- hydroxylated (0001) surface of wurtzite ZnO with 5.6 bridging OH groups per nm², surface Zn atom (bonded to 4 O; 1.2 Å below the adsorbate-free surface's top heavy atom; one of 4 alike) beside reacted SiH2Cl2 (split into ClH2Si (on O) and Cl (on Zn)), coverage 0.92 per nm²: r2SCAN on r2SCAN+rVV10 geometries (remark: the slab has an unscreened polarization field; other products may be lower) Bader charge of Zn (ground state) 1.30 e, Bader charge of Zn (with the core hole, counting its charge) 1.89 e, range of the initial-state Zn 2p3/2 shifts over the like atoms (highest less lowest) 0.24 eV